Simulation summary

| compound | space group | functional | valence band complexity factor N$_v$*K* from HSE06 | m$_h$* in the lightest direction (HSE06) [m_e] | HSE06-calculated hole mass m$_h$ along the highest-mass direction [m_e] | minimum same-k energy spacing between the topmost valence band and the next near the valence band maximum in HSE06 [eV] | assured HSE06 complexity factor for holes | assured hole DOS mass m$_{dh}$ calculated with the HSE06 hybrid functional [m_e] |
|---|---|---|---|---|---|---|---|---|
| thortveitite-type Ca2As2O7 | C2/m | HSE06 | 2.7 | 2.22 | 3.90 | 0.05 | 1.3 | 3.35 |